{"compound": "In2RbCsI4", "space_group": "C2", "method": "BLYP", "remark": "doubtful: it includes the strain energy of another functional's geometry", "ΔE_mix vs. C2/c CsInI2 and C2/c RbInI2 [meV/atom]": 6.250}